Calculations on Ba2Ga5Sn3 (space group P-4m2) with DFT-r2SCAN yield a Ba-site Vzz of 1.04 ×10²¹ V/m², a quadrupole asymmetry parameter for barium of 0.09, a Ba quadrupolar coupling magnitude of 5.91 MHz and a highest nuclear quadrupole resonance frequency of barium of 2.96 MHz.

With DFT-r2SCAN, we obtain for ordered ScSe0.25S0.75 (space group Cmmm) a Se-site Vzz of -1.46 ×10²¹ V/m² and a quadrupole asymmetry parameter for selenium of 0.87.